Simulation summary

According to MACE-MPA-0 (machine-learned potential), In₄TiVF₂Cl₈ (space group I4/mmm, #139) has a transverse speed of sound in a polycrystal of 1.667 km/s and an elastic Debye temperature of 182.5 K.
At the PET-MAD-S 1.6 (machine-learned potential) level, Ta16Cu2Au2AlGa3 (space group I422) shows a transverse speed of sound in a polycrystal of 2.606 km/s and an elastic Debye temperature of 336.7 K.
According to PET-OMat-S (machine-learned potential), Ti₂V₆C₄As₃P (space group Cm, #8) has a transverse speed of sound in a polycrystal of 4.475 km/s and an elastic Debye temperature of 643.5 K.
At the PET-MAD-S 1.6 (machine-learned potential) level, Cs₂La₂SnPbF₁₂ (space group P3, #143) shows a transverse speed of sound in a polycrystal of 1.847 km/s and an elastic Debye temperature of 237.2 K.
According to DFT-r2SCAN, CsRbF₄ (space group Cmmm, #65) has a transverse speed of sound in a polycrystal of 1.773 km/s and an elastic Debye temperature of 216.2 K.
At the DFT-PBEsol level, Na₂CdBr₃Cl (space group Amm2, #38) shows a transverse speed of sound in a polycrystal of 1.600 km/s and an elastic Debye temperature of 174.2 K.
At the DFT-r2SCAN level, TiNb₂SiGe₅ (space group C2, #5) shows a transverse speed of sound in a polycrystal of 4.041 km/s and an elastic Debye temperature of 529.1 K.
At the DFT-r2SCAN level, Fe₅Co₃Pd₂ (space group P4/mmm, #123) shows a transverse speed of sound in a polycrystal of 3.156 km/s and an elastic Debye temperature of 453.1 K.